r2SCAN run on NiAs-type CrTe in P63/mmc finished: density of states within about 0.4 eV of the Fermi energy = 0.447 states/eV per atom, DOS spin polarization near E_F = 55.28 %, highest spin magnetic moment among all atomic sites = 3.827 μB; vs measured: ordered moment = 2.45 μB (NiAs type, for Cr)
LDA run on PdPtGe2 in P21/c, 2 + 2 superlattice finished: density of states within about 0.4 eV of the Fermi energy = 0.299 states/eV per atom
r²SCAN+SOC run on PbGePAs in Cm finished: density of states within about 0.4 eV of the Fermi energy = 0.311 states/eV per atom
rev-vdW-DF2 run on HfZrBr3Cl3 in P-62m, 2 + 2 superlattice (remark: doubtful) finished: density of states within about 0.4 eV of the Fermi energy = 0.283 states/eV per atom